[SCAN+rVV10] Ti2MoNi in P4/mmm (remark: doubtful): ⟨v_F⟩ = 2.978 10⁵ m/s
[PBEsol] InSn in P4/mmm (remark: doubtful): ⟨v_F⟩ = 10.68 10⁵ m/s
[HISS] HfNb2Au in P4/mmm (remark: doubtful): ⟨v_F⟩ = 3.932 10⁵ m/s
[BEEF-vdW] Nb2MoZn in P4/mmm, -2.25% axial strain in the [110] direction (remark: doubtful): ⟨v_F⟩ = 4.046 10⁵ m/s
[r²SCAN] alpha-nickel(II) sulfide in P63/mmc (remark: doubtful): ⟨v_F⟩ = 3.384 10⁵ m/s
[HISS] TaRuNiAl in F-43m: ⟨v_F⟩ = 4.974 10⁵ m/s, elastic tensor component C11 = 196.7 GPa, elastic tensor component C12 = 265.2 GPa, elastic tensor component C44 = 119.8 GPa
[PBEsol] Pt2Si (diplatinum silicide) in Immm, keeping the Cu2Si lattice (remark: doubtful): ⟨v_F⟩ = 5.522 10⁵ m/s
[r²SCAN] BaCu3 in R-3m (remark: doubtful): ⟨v_F⟩ = 4.742 10⁵ m/s
[r2SCAN-L] SrLa in P-3m1 (remark: doubtful): ⟨v_F⟩ = 1.837 10⁵ m/s
[rSCAN] VMnGa2 in F-43m: ⟨v_F⟩ = 2.298 10⁵ m/s
[LDA (VWN)] CaAg2In in Fm-3m, keeping the YAg2In lattice (remark: doubtful): ⟨v_F⟩ = 8.082 10⁵ m/s
[OFR2] hcp barium in P63/mmc, initial structure: hcp (remark: doubtful): ⟨v_F⟩ = 2.323 10⁵ m/s